When a (001)-oriented anatase TiO₂/ZrO₂ superlattice (5:1 cation-plane layering, unstressed cell, C2 symmetry, ideal anatase cell axes, a ≤ b) is calculated with r2SCAN+rVV10 (remark: this method missed its lab check; functionals disagree on whether it's polar; the cell is polar, so this may be a frozen ferroelectric's response), the soft-mode frequency along a is 85 cm-1, the soft-mode frequency along b is 85 cm-1, the soft-mode frequency along c is 352 cm-1, the soft-mode share of the ionic permittivity along a is 0.14, the soft-mode share of the ionic permittivity along b is 0.14 and the soft-mode share of the ionic permittivity along c is 0.46.
We ran r2SCAN+rVV10 on a bilayer of GaSe-type GaInS2 (S-Ga-In-S from the bottom) on PtSe2 in AbC CaaC stacking (sites lettered from the bottom, anions in capitals, strained to a common lattice) (remark: not checked against measurements) and found that its energy relative to AbC AbbA stacking is 78.60 meV per unit cell, its interlayer spacing between the facing atomic planes is 3.830 Å and its electrostatic potential step (vacuum above minus below) is -349.1 mV.
When the dissociation of adsorbed CoH(PF₃)₂ into adsorbed Co(PF₃)₂ and H on the Co/Si-terminated CoSi₂(110) surface is calculated with RPBE//rev-vdW-DF2 (remark: this method puts whole depositions too far uphill), the reaction energy (each species adsorbed separately) is 0.10 eV.
We ran rev-vdW-DF2//r2SCAN+rVV10 on the reaction HCl(g) → HCl(surface, split or whole) on β-Si₃N₄(101̄0) with 4.5 NH₂ and 4.5 NH per nm², after adsorbing 4.5 HCl per nm² (1.32 nm² surface cell) (remark: not checked against measurements) and found that its mean reaction energy (from zero up to this coverage) is -1.17 eV and its mean reaction energy (from 3.0 per nm² up to this coverage) is -0.99 eV.